First-principles data

According to r2SCAN+rVV10, the reaction O-H* + Hf(MeCp)2Me(OMe) → O-Hf(MeCp)2Me* + MeOH (first ligand exchange) on α-cristobalite SiO2(101) with 4.9 Q3 silanols (single Si-OH) per nm² (lateral cell area of 1.63 nm²) has a Bader net atomic charge on the reacting H atom, transition state of 0.65 e and a Bader net atomic charge on the reacting Hf atom, transition state of 2.27 e. According to r2SCAN+rVV10, the reaction O-H* + PCl3 → O-PCl2* + HCl on a-HfO2 with a surface OH coverage of 6.7 per nm² (slab cell with a surface area of 1.19 nm²) (remark: one patch of a glass that a learned potential made; other bonds change too) has a Bader net atomic charge of the reacting H at the saddle point of 0.62 e, a Bader net atomic charge of the reacting P at the saddle point of 1.54 e and a Bader net atomic charge of the reacting Cl at the saddle point of -0.54 e. According to r2SCAN+rVV10, the reaction N-H* + SiH3(NMe2) → N-SiH3* + HNMe2 (first ligand exchange) on β-Si3N4(0001) with 6.0 NH2 and 6.0 NH per nm² (1.50 nm² cell) (remark: charges from the smooth valence density) has a Bader atomic charge on the reacting H centre at the saddle point of 0.50 e and a Bader atomic charge on the reacting Si centre at the saddle point of 2.76 e.